Simulation summary

| Crystal | Symmetry | System | Functional | Result |
|---|---|---|---|---|
| Ga5CuCo4(110) slab | P4/mmm | 6.0-Å-thick slab | HSE | mean density of states in a window of roughly ±0.2 eV centred on E_F 0.170 states/eV per atom; electron spin polarization in an energy window around E_F 26.18 %; maximum spin magnetic moment on a single atom 1.876 μB |
| Ir5Pt | Cmmm | - | vdW-DF-cx | mean density of states in a window of roughly ±0.2 eV centred on E_F 1.024 states/eV per atom |
| CuNiMg2 | Fm-3m | - | optPBE-vdW | mean density of states in a window of roughly ±0.2 eV centred on E_F 0.429 states/eV per atom; average v_F 7.840 10⁵ m/s; Voigt–Reuss–Hill shear modulus 35.07 GPa; Young's modulus (Voigt–Reuss–Hill average) 91.57 GPa; C11 98.16 GPa; C12 68.53 GPa |
| TlDy | Pm-3m | - | HSE | mean density of states in a window of roughly ±0.2 eV centred on E_F 3.545 states/eV per atom; electron spin polarization in an energy window around E_F -84.66 %; maximum spin magnetic moment on a single atom 4.897 μB |